Calculated properties

low-density non-crystalline InGaZnO₄ (mass density 5.53 g/cm³), O atom (bonded to 2 In and 1 Ga; 2.82 Å from the defect) at an O vacancy (charge 0; the missing O was bonded to 2 In and 1 Ga; nearest metals In at 1.5 Å, In at 2.0 Å, Ga at 2.9 Å, Ga at 3.2 Å and In at 3.2 Å); HSE06 on r²SCAN geometries (remark: such values missed their lab check; a learned potential made the glass); ¹⁷O QCC (C_Q) 4.62 MHz